First-principles data

Formula & Symmetry & System & Theory & Remark & Density of states within about 0.2 eV of the Fermi energy [states/eV per atom] \\
\hline
Ba2Ag2PBi & P-6m2 & - & PBE+D3 & doubtful & 0.090 \\
CaZrGa2Pb2(010) slab & Amm2 & 8.7 Å film & LDA & - & 0.588 \\